an MFM capacitor at V = 0 (film: Pca21 Hf0.5Zr0.5O2 (001), both electrodes: Mo (110)) (8 cation planes thick, ordered alloy, bcc Mo strained to fit the film, abrupt single-domain model, polarization counted from cubic fluorite, with Y in place of all the outermost cations and 1/2 O removed for each outermost cation at its top interface, polarized toward the top interface, at the interface that the polarization points toward) was studied in r2SCAN+rVV10 (remark: not checked against measurements; the film reconstructed here), where its areal density of O(film)–Mo(electrode) contacts equals 11.4 per nm², its smallest interatomic separation between film-side O and electrode-side Mo equals 2.14 angstrom, its avg. contact length, film O to electrode Mo equals 2.20 angstrom, its areal density of Y(film)–Mo(electrode) contacts equals 31.6 per nm², its smallest interatomic separation between film-side Y and electrode-side Mo equals 2.93 angstrom and its avg. contact length, film Y to electrode Mo equals 3.48 angstrom.